Calculated properties

At the rev-vdW-DF2 level, acac adsorbed on Al-terminated Ni2Al3(10-11) (acac: acetylacetonate) shows a sum of net atomic Bader charges over the adsorbate of -2.54 e, a change in work function due to adsorption of one adsorbate per 1.21 nm² of -0.40 eV and a harmonic ν$_{max}$ of the adsorbate of 3045 cm^-1.
According to r²SCAN, a metal with a share of the trapped electrons at an O vacancy (charge 0) in amorphous 2:1:2 indium-gallium-zinc oxide (remark: such values missed their lab check, which had only other elements; a learned potential made the glass; some sites may ionize in a larger cell) has a mean magnitude of the ¹¹⁵In quadrupolar coupling constant C_Q over the 5 sites coordinated by 5 O of 149 MHz.
According to r2SCAN-D4//ωB97X-D3(BJ), the gas-phase dissociative ionization Co(CO)(NO)(py) + e⁻ → Co(CO)(NO) + C5H5N⁺ + 2 e⁻ (py: pyridine) (remark: not checked against measurements) has a thermochemical threshold E$_{th}$(0 K) of 10.33 eV.
According to HSE06, Bi on Zn's site in zinc-blende ZnS (space group F-43m) has a nearest-neighbour distance d$_{NN}$ of Bi (neighbour: S), charge +1 of 2.63 Å, a Bi displacement from the ideal lattice site, charge state +1 of 0.12 Å, a nearest-neighbour distance d$_{NN}$ of Bi (neighbour: S), charge 0 of 2.62 Å, a Bi displacement from the ideal lattice site, charge state 0 of 0.73 Å, a nearest-neighbour distance d$_{NN}$ of Bi (neighbour: S), charge -1 of 2.66 Å and a Bi displacement from the ideal lattice site, charge state -1 of 0.92 Å.
At the PBEsol on HSE06 geometries level, a pair made of a La atom occupying a Hf lattice site and H at an interstitial site in HfSiO$_4$ (space group No. 141) (charge +2, spin 1, about C1 symmetry) (remark: the defect's images may have set the spin's place) shows a N↑ − N↓ summed over all H atoms of 0.00 electrons, a N↑ − N↓ summed over all Hf atoms of -0.03 electrons, a N↑ − N↓ summed over all La atoms of 0.01 electrons, a N↑ − N↓ summed over all O atoms of 2.03 electrons and a N↑ − N↓ summed over all Si atoms of -0.01 electrons.
At the HSE06 on r2SCAN geometries level, an O atom (bonded to 1 Ga and 3 Zn; 3.52 Å from the defect) at interstitial H (charge -1; as H on metal; nearest metals Zn at 1.7 Å, Ga at 1.7 Å, Zn at 2.5 Å, Zn at 2.9 Å and Zn at 3.1 Å) in amorphous 1:3:6 indium-gallium-zinc oxide (remark: such values missed their lab check; a learned potential made the glass; usually not the lowest form at this charge; the sign means little, as η is near 1) shows a ¹⁷O NMR quadrupolar coupling parameter C_Q of 2.32 MHz.
According to TASK, N on O's site with added H near the interface of amorphous HfO2 on amorphous In2O3 (0.6 Å into the amorphous In2O3 from interface 1) (remark: one site in one model; a metastable level in HSE06; the glass itself may hold the carrier; the passivant doesn't stay bonded at the defect; includes a wider rearrangement of the stack; an unsure charge correction; its depth differs with its charge; the same calculation in HSE06 missed its lab check) has a (+6/+5) charge transition level above the a-In$_2$O$_3$ VBM of 1.72 eV, a (+5/+4) charge transition level above the a-In$_2$O$_3$ VBM of 1.31 eV and a (+4/+3) charge transition level above the a-In$_2$O$_3$ VBM of 1.35 eV.
According to a mean-field microkinetic model on optB88-vdW//rev-vdW-DF2 (worse than guessing on published processes), thermal atomic layer deposition of Rh on Rh(100) using [RhCl(CO)$_2$]2 and NH$_3$ (doses: 10 Pa for 2 s then 100 Pa for 10 s, with 5 s purges) (remark: this model missed its lab check; depends on steps whose barriers are unknown; the model has no sink for the precursor's carbon, so any that stays limits growth; no sign that the precursor is stable; saturation is unsure, as dense layers rebuild the surface) has a maximum deposition temperature within the ALD window, scanned from 50 to 400 °C of 175 °C.
At the HSE06 on r2SCAN geometries level, a Zn atom (neighbours O at 2.00, 2.03, 2.13, 2.18 and 2.23 Å; nearest metal Zn at 2.59 Å; 1.83 Å from the defect) at an O vacancy with one H 2.7 Å away (charge 0; as H on metal; the missing O was bonded to 1 In and 3 Zn; the metals nearest to the vacant site are Zn at 1.8 Å, Zn at 1.9 Å, Zn at 1.9 Å, In at 2.6 Å and In at 2.9 Å) in amorphous In-Zn oxide (In:Zn = 1:2) (remark: not checked against measurements; a learned potential made the glass; it may ionize in a larger cell; the isotropic part lacks core polarization; this form is never the stable one in HSE06) shows a ⁶⁷Zn isotropic hyperfine parameter A$_{iso}$ of 33.2 MHz, a ⁶⁷Zn HFC tensor principal value of least magnitude of 28.3 MHz, an intermediate-magnitude ⁶⁷Zn A-tensor principal component of 31.3 MHz and a largest-magnitude principal value of the ⁶⁷Zn hyperfine tensor of 40.0 MHz.
At the rev-vdW-DF2 level, an ordered monolayer of the phosphonic acid C7H9O3P (R-PO(OH)2 → RPO3H* + H*, R = benzyl, H* on a surface anion) on pristine α-Al$_2$O$_3$(0001) (5.11 molecules per nm², 2 per cell) (remark: protons moved, so the layer isn't quite the equation's product; the molecules pull a cation off the surface, and may etch it) shows a number of adsorbate–surface bonds averaged over the molecules of 3 per molecule and a mean bond length between adsorbate O and surface Al of 1.86 Å.
At the GGA-PBEsol level, a single Pb adatom on Nb(110) (remark: the same calculation in r2SCAN+rVV10 missed its lab check on barriers) shows a ΔE$_{hop}$, easy direction of 0.192 eV.
According to RPBE//rev-vdW-DF2, AlH2Cl adsorbed on Al/Ru-terminated RuAl(110) (remark: the same calculation in rev-vdW-DF2 missed its lab check on binding energies) has a Gibbs adsorption energy within the harmonic approximation at 200 °C and 10 Pa of -2.07 eV, a Gibbs adsorption energy within the harmonic approximation at 300 °C and 10 Pa of -1.82 eV and a Gibbs adsorption energy within the harmonic approximation at 400 °C and 10 Pa of -1.58 eV.